Pb3CdSe4 (P4/mmm), -3% uniaxial strain along [110]; DFT-r2SCAN; atomic volume 27 Å3/atom
intermetallic MgNi2Al (Fm-3m); RPA@r2SCAN; energy per atom referenced to the P4/mmm structure 9.75 meV/atom